Computed values

3-monolayer-thick MoS2 film stacked AbA/BcB/AbA, sites lettered from the bottom, anions in capitals by optB86b-vdW (remark: not checked against measurements) → E_VBM − E_vac (top side) -5.526 eV, EC − E_vac,top -4.423 eV
WSe2 multilayer with 3 layers ordered AbA, CaC, AbA from bottom to top, sites lettered from the bottom, anions in capitals by rev-vdW-DF2 with spin-orbit coupling (remark: not checked against measurements) → VBM energy at K with the top-side vacuum level set to zero -5.076 eV, layer 1 contribution to the VBM (layers counted from the bottom) 49 %, layer 2 contribution to the VBM (layers counted from the bottom) 1 %, layer 3 contribution to the VBM (layers counted from the bottom) 49 %, conduction band minimum at 0.56 of the way along Γ–K relative to the top vacuum level -4.096 eV, fraction of the CBM probability density in layer 1 from the bottom 22 %
AbA-BcB-CbC-stacked WSe2/MoSe2/WSe2 heterotrilayer (bottom layer first), sites lettered from the bottom, anions in capitals, strained to a common lattice by r²SCAN+rVV10 (remark: not checked against measurements) → valence band maximum at the Γ point with respect to the top-surface vacuum level -5.208 eV, layer 1 contribution to the VBM (layers counted from the bottom) 20 %, layer 2 contribution to the VBM (layers counted from the bottom) 53 %, layer 3 contribution to the VBM (layers counted from the bottom) 27 %, conduction band minimum at K relative to the top vacuum level -3.976 eV, fraction of the CBM probability density in layer 1 from the bottom 0.00 %
WS2 multilayer with 3 layers ordered AbA, BaB, AbA from bottom to top, sites lettered from the bottom, anions in capitals by HSE06 on r²SCAN+rVV10 geometries (remark: not checked against measurements) → valence band maximum at the Γ point with respect to the top-surface vacuum level -5.617 eV, layer 1 contribution to the VBM (layers counted from the bottom) 21 %, layer 2 contribution to the VBM (layers counted from the bottom) 58 %, layer 3 contribution to the VBM (layers counted from the bottom) 21 %, conduction band minimum at K relative to the top vacuum level -3.807 eV, fraction of the CBM probability density in layer 1 from the bottom 0.00 %
parallel-aligned InSe homobilayer with AbbA-BccB stacking order, under a vertical pressure of 2 GPa, sites lettered from the bottom, anions in capitals by optB86b-vdW (remark: not checked against measurements) → E_VBM − E_vac (top side) -5.705 eV, EC − E_vac,top -4.792 eV
4-layer stack of BN in Ab Bc Cb Ac stacking, sites lettered from the bottom, anions in capitals by rev-vdW-DF2 (remark: not checked against measurements) → E_VBM − E_vac (top side) -6.038 eV, EC − E_vac,top -1.920 eV
a 4-layer stack of H-MoTe2 in AbA CaC AbA BcB stacking, sites lettered from the bottom, anions in capitals by LDA (remark: not checked against measurements) → E_VBM − E_vac (top side) -5.074 eV, EC − E_vac,top -4.291 eV
stack of MoS2, MoS2 and WS2 (bottom to top) in AbA CaC BcB stacking, sites lettered from the bottom, anions in capitals, strained to a common lattice by r²SCAN+rVV10 (remark: not checked against measurements) → valence band maximum at the Γ point with respect to the top-surface vacuum level -5.468 eV, layer 1 contribution to the VBM (layers counted from the bottom) 20 %, layer 2 contribution to the VBM (layers counted from the bottom) 54 %, layer 3 contribution to the VBM (layers counted from the bottom) 26 %, conduction band minimum at K relative to the top vacuum level -4.308 eV, fraction of the CBM probability density in layer 1 from the bottom 0.00 %